Calculated properties

According to r2SCAN+rVV10, the reaction BH3(g) → BH2* + H* (dissociative adsorption; BH2 goes to the Si rest atom and H to the Si adatom) at an adatom and the nearest rest atom (bare Si and bare Si) on clean Si(111)-2×2 with adatoms (1.54 nm² cell) (remark: not checked against measurements) has a reactant adsorption energy (negative if bound) of -1.61 eV and an energy of the product relative to the separated reactants of -1.71 eV.